Computed values

| formula | symmetry | system | experiment | theory | remark | result |
|---|---|---|---|---|---|---|
| HfCoAl2 | Cmcm | (112) surface, no spin | - | DFT (r2SCAN) | - | workfunction 4.42 eV |
| La6MnSn2S14 | P3 | - | - | DFT (r2SCAN) | - | mean free path above which phonons carry half of the heat at 300 K (Boltzmann transport, r²SCAN) 49.2 nm; r2SCAN BTE 4ph share of heat-carrying phonon scattering at T = 300 K 5.2 % |
| monoclinic Ba4Ga2O7(0 0 1) surface | P2_1/c, No. 14 | - | - | DFT (r2SCAN) | may be polar | γ_surf 0.82 J m⁻² |
| monoclinic Ra3Ga3N5 | C2/c, No. 15 | - | - | DFT (r2SCAN) | - | density ρ 7.82 g/cm3; ΔE vs. competing phases 1 meV atom⁻¹; atomisation energy per atom 3.93 eV per atom |
| orthorhombic BaY2MgO5 | Immm, No. 71 | - | - | hybrid DFT (HSE06) | - | calculated E_g 4.49 eV |
| monoclinic CaGa2O4 | P2_1, No. 4 | - | - | hybrid DFT (HSE06) | - | calculated E_g 4.80 eV |
| monoclinic Rb4Fe2O5 | C2/c, No. 15 | - | - | r2SCAN+U | - | density ρ 4.04 g/cm3; ΔE vs. competing phases 0 meV atom⁻¹ |
| orthorhombic AgInS2 | - | - | band gap = 1.96 eV (orthorhombic, single crystal) | DD-RSH-CAM with spin-orbit coupling | - | calculated E_g 2.18 eV |
| rhombohedral ZnGaAsS | R3m, No. 160 | - | - | r2SCAN with the gap of HSE06, with independent particles | - | extinction coefficient k of the film at 365 nm 0.76; Re(ñ) of the film at 365 nm 3.31 |
| alpha-quartz-type FePO4 | P3121 | - | - | DFT (r2SCAN) | - | G-modulus 18 GPa; modulus of elasticity in tension 44 GPa |
| Y4MgCo | F-43m | - | - | DFT (r2SCAN) | - | calculated E_g 0.00 eV |
| tetragonal Ta2NbB2(3 1 0) surface | P4/mbm, No. 127 | - | - | DFT (r2SCAN) | - | workfunction 4.20 eV |
| orthorhombic Rb2PdP2 | Cmcm, No. 63 | - | - | ensemble Monte Carlo (on r2SCAN's valleys corrected by HSE06) | with couplings borrowed from higher states, still rising where the simulation ends | maximum of the electron velocity–field curve 0.40 10⁷ cm/s |
| tetragonal La3Ta2N6 | I4/mmm, No. 139 | - | - | the bands' velocities (r2SCAN, with PBEsol's spin-orbit correction) | - | plasma frequency (r2SCAN, with any SOC correction) 2.71 eV |
| tetragonal CdZnSn2As4 | I-4, No. 82 | temperature: 300 | - | hybrid DFT (HSE06) | k-mesh untested | κ_L along the highest-κ_L direction (BTE, HSE06, 300 K) 11.28 W/(m·K); HSE06-BTE average κ_lat at 300 K with no isotope scattering 11.28 W/(m·K); phonon thermal conductivity along a at 300 K from the BTE with HSE06 force constants 11.01 W/(m·K); HSE06 phonon thermal conductivity in the b direction at 300 K from Boltzmann transport theory 11.01 W/(m·K); lattice part of the thermal conductivity parallel to c at 300 K (Boltzmann transport theory, HSE06 hybrid DFT) 11.28 W/(m·K) |
| Y2BC2 | I4/mmm | - | - | DFT (r2SCAN) | - | G-modulus 42 GPa; modulus of elasticity in tension 113 GPa |
| tetragonal Ba2LaMn2O7 | I4/mmm, No. 139 | - | - | DFT (r2SCAN) | - | largest atomic magnetic moment 2.93 μB; saturation magnetic polarisation J_s 0.00 T; absolute value of the spin polarization at E_F 0.00 %; energy advantage of parallel spin alignment over the best alternative arrangement -7 meV per magnetic atom |
| monoclinic TiW3P4 | Pm, No. 6 | - | - | DFT (r2SCAN) | - | net magnetic moment μ 0.00 μB/atom |
| rhombohedral In2TeSe | R3m, No. 160 | - | - | DD-r2SCANH with spin-orbit coupling | - | energy by which the lowest direct gap exceeds the band gap with the DD-r2SCANH functional 0.00 eV |
| monoclinic Ag2CdSnSe2S2(1 0 0) surface | C2, No. 5 | - | - | DFT (r2SCAN) | may be polar | γ_surf 0.82 J m⁻² |
| trigonal Ru2Al3(11-20) surface | P-3m1, No. 164 | - | - | DFT (r2SCAN) | - | γ_surf 1.84 J m⁻² |
| orthorhombic BaAu2SnS4 | C222_1, No. 20 | - | - | r2SCAN+rVV10 | - | V/N 25.2 Å³/atom |
| monoclinic FeV2O6 | C2/c, No. 15 | - | - | r2SCAN+U | - | V/N 13.6 Å³/atom |
| monoclinic NaTc3As2 | C2/m, No. 12 | - | - | DFT (r2SCAN) | - | formation energy from the elements -0.32 eV per atom |
| rhombohedral Y9AlGe3S21 | R3, No. 146 | - | - | DFT (r2SCAN) | - | bulk modulus 66 GPa |
| trigonal BaBi2O6 | P-31m, No. 162 | - | optical gap = 2.6 eV (diffuse reflectance), optical gap = 1.93 eV (diffuse reflectance) | QSGW with the vertex | - | QP energy gap at the vertex-corrected QSGW level 3.92 eV; smallest direct gap in vertex-corrected quasiparticle self-consistent GW 3.95 eV |
| hexagonal CaCuGe | P-6m2, No. 187 | - | - | DFT (r2SCAN) | - | net magnetic moment μ 0.00 μB/atom |
| tetragonal Cu12Al3Si(1 0 0) surface | P4/mmm, No. 123 | - | - | DFT (r2SCAN) | - | γ_surf 1.67 J m⁻² |
| BiNiSe | P213 | (100) surface | - | DFT (r2SCAN) | - | workfunction 4.39 eV |
| monoclinic La3Cu2(2 0 -1) surface | C2/m, No. 12 | - | - | DFT (r2SCAN) | - | workfunction 2.56 eV |
| cubic La3TiO(2 1 1) surface | Pm-3m, No. 221 | - | - | r2SCAN+rVV10 | - | γ_surf 1.15 J m⁻² |
| Sc3MoN4 | P-1 | - | - | r2SCANh | - | calculated E_g 0.32 eV |